First-principles data

We ran r2SCAN on MgPtCu2 (space group I-4m2, no. 119) and found that its imaginary dielectric function ε_2 (interband only) at 3 eV is 8.9 and its imaginary dielectric function ε_2 (interband only) at 5 eV is 5.8.

We ran r2SCAN on ZrRhCuGa (space group F-43m, no. 216) and found that its imaginary dielectric function ε_2 (interband only) at 0.5 eV is 33, its imaginary dielectric function ε_2 (interband only) at 0.75 eV is 8.8, its imaginary dielectric function ε_2 (interband only) at 1 eV is 12, its imaginary dielectric function ε_2 (interband only) at 1.25 eV is 39, its imaginary dielectric function ε_2 (interband only) at 1.5 eV is 20 and its imaginary dielectric function ε_2 (interband only) at 2 eV is 9.8.

When BaMgIn2Al (space group I-4m2, no. 119) is calculated with r2SCAN, the imaginary dielectric function ε_2 (interband only) at 0.5 eV is 26, the imaginary dielectric function ε_2 (interband only) at 0.75 eV is 28, the imaginary dielectric function ε_2 (interband only) at 1 eV is 25, the imaginary dielectric function ε_2 (interband only) at 1.25 eV is 23, the imaginary dielectric function ε_2 (interband only) at 1.5 eV is 22 and the imaginary dielectric function ε_2 (interband only) at 2 eV is 25.

We ran r2SCAN on Ta6O (space group C2/m, no. 12) and found that its imaginary dielectric function ε_2 (interband only) at 0.5 eV is 49, its imaginary dielectric function ε_2 (interband only) at 0.75 eV is 42, its imaginary dielectric function ε_2 (interband only) at 1 eV is 40, its imaginary dielectric function ε_2 (interband only) at 1.25 eV is 36, its imaginary dielectric function ε_2 (interband only) at 1.5 eV is 31 and its imaginary dielectric function ε_2 (interband only) at 2 eV is 24.

When HfAgB (space group P-3m1) is calculated with r2SCAN, the imaginary dielectric function ε_2 (interband only) at 0.5 eV is 118, the imaginary dielectric function ε_2 (interband only) at 0.75 eV is 81, the imaginary dielectric function ε_2 (interband only) at 1 eV is 37, the imaginary dielectric function ε_2 (interband only) at 1.25 eV is 26, the imaginary dielectric function ε_2 (interband only) at 1.5 eV is 27 and the imaginary dielectric function ε_2 (interband only) at 2 eV is 16.

When Cu4Au3Al4 (space group I4/mmm) is calculated with r2SCAN, the imaginary dielectric function ε_2 (interband only) at 3 eV is 14 and the imaginary dielectric function ε_2 (interband only) at 5 eV is 5.4.

We ran r2SCAN on RhRuO4 (space group Cmmm) and found that its imaginary dielectric function ε_2 (interband only) at 0.5 eV is 34, its imaginary dielectric function ε_2 (interband only) at 0.75 eV is 32, its imaginary dielectric function ε_2 (interband only) at 1 eV is 23, its imaginary dielectric function ε_2 (interband only) at 1.25 eV is 17, its imaginary dielectric function ε_2 (interband only) at 1.5 eV is 14 and its imaginary dielectric function ε_2 (interband only) at 2 eV is 6.1.

We ran r2SCAN on LaYAl2 (space group Fm-3m) and found that its imaginary dielectric function ε_2 (interband only) at 0.5 eV is 4.6, its imaginary dielectric function ε_2 (interband only) at 0.75 eV is 15, its imaginary dielectric function ε_2 (interband only) at 1 eV is 29, its imaginary dielectric function ε_2 (interband only) at 1.25 eV is 36, its imaginary dielectric function ε_2 (interband only) at 1.5 eV is 47 and its imaginary dielectric function ε_2 (interband only) at 2 eV is 28.

We ran r2SCAN on La6RuRh2Pt (space group R3, no. 146) and found that its imaginary dielectric function ε_2 (interband only) at 3 eV is 16 and its imaginary dielectric function ε_2 (interband only) at 5 eV is 7.3.

We ran r2SCAN on Ti3Mn2Ag (space group P4/mmm) and found that its imaginary dielectric function ε_2 (interband only) at 3 eV is 23 and its imaginary dielectric function ε_2 (interband only) at 5 eV is 8.4.

When ScHfCuZn (space group P4mm) is calculated with r2SCAN, the imaginary dielectric function ε_2 (interband only) at 3 eV is 11 and the imaginary dielectric function ε_2 (interband only) at 5 eV is 9.5.

We ran r2SCAN on La2PtZn5 (space group Cmcm, no. 63) and found that its imaginary dielectric function ε_2 (interband only) at 3 eV is 9.6 and its imaginary dielectric function ε_2 (interband only) at 5 eV is 8.3.

When LaCu2Ga (space group R-3m) is calculated with r2SCAN, the imaginary dielectric function ε_2 (interband only) at 0.5 eV is 61, the imaginary dielectric function ε_2 (interband only) at 0.75 eV is 44, the imaginary dielectric function ε_2 (interband only) at 1 eV is 31, the imaginary dielectric function ε_2 (interband only) at 1.25 eV is 22, the imaginary dielectric function ε_2 (interband only) at 1.5 eV is 21 and the imaginary dielectric function ε_2 (interband only) at 2 eV is 12.

We ran r2SCAN on Zr2ZnC (space group R-3m, no. 166) and found that its imaginary dielectric function ε_2 (interband only) at 0.5 eV is 20, its imaginary dielectric function ε_2 (interband only) at 0.75 eV is 27, its imaginary dielectric function ε_2 (interband only) at 1 eV is 26, its imaginary dielectric function ε_2 (interband only) at 1.25 eV is 30, its imaginary dielectric function ε_2 (interband only) at 1.5 eV is 22 and its imaginary dielectric function ε_2 (interband only) at 2 eV is 13.

We ran r2SCAN on Zr5Zn (space group Cmmm, no. 65) and found that its imaginary dielectric function ε_2 (interband only) at 0.5 eV is 102, its imaginary dielectric function ε_2 (interband only) at 0.75 eV is 59, its imaginary dielectric function ε_2 (interband only) at 1 eV is 54, its imaginary dielectric function ε_2 (interband only) at 1.25 eV is 45, its imaginary dielectric function ε_2 (interband only) at 1.5 eV is 33 and its imaginary dielectric function ε_2 (interband only) at 2 eV is 22.

We ran r2SCAN on Pd5AlSi (space group P4/mmm) and found that its imaginary dielectric function ε_2 (interband only) at 0.5 eV is 33, its imaginary dielectric function ε_2 (interband only) at 0.75 eV is 20, its imaginary dielectric function ε_2 (interband only) at 1 eV is 24, its imaginary dielectric function ε_2 (interband only) at 1.25 eV is 37, its imaginary dielectric function ε_2 (interband only) at 1.5 eV is 25 and its imaginary dielectric function ε_2 (interband only) at 2 eV is 28.